Simulation summary

formula & symmetry & method & remark & result \\
\hline
ScMg2Zn3 & P-3m1 & r2SCAN & - & bulk modulus 67 GPa \\
Tb2Au5F21 & No. 2 & HSE06 & 4f levels left out & calculated Eg 4.05 eV \\
BiMn2ScO6 & No. 146 & r2SCAN+U & - & electron mass m* in the basal (ab) plane 1.5 m_e; electron m* (∥ c) 1.6 m_e \\
C10H14ClNO3 & No. 4 & r2SCAN+rVV10 & - & elastic stiffness C46 1.2 GPa \\
Cu2HgMnSe4 & No. 121 & r2SCAN & - & ΔHf -0.37 eV/atom \\
La8Ag2C & No. 12 & r2SCAN & - & minimum lanthanum–carbon bond distance d_min 2.60 angstrom; minimum lanthanum–silver bond distance d_min 3.17 angstrom \\
CaCrF6 & No. 148 & r2SCAN+U & - & VB effective density of states at 300 K 1.9e+21 cm^-3; VB1–VB2 splitting in the spin channel of the VBM 0.00 eV; absolute VBM↑–VBM↓ separation 1.61 eV \\
Sc4MgRu & No. 123 & r2SCAN & - & electric field gradient (EFG) Vzz at magnesium nuclei -0.78 ×10²¹ V/m²; Mg-site field-gradient asymmetry parameter 0.00; magnitude of CQ(Mg) 3.77 MHz; frequency of the uppermost Mg NQR line 1.13 MHz; electric field gradient (EFG) Vzz at ruthenium nuclei 2.30 ×10²¹ V/m²; Ru-site field-gradient asymmetry parameter 0.00 \\